First-principles data

tetragonal Al4 Fe5 (1 1 0) (I4/mmm) by r²SCAN → work function 4.6 eV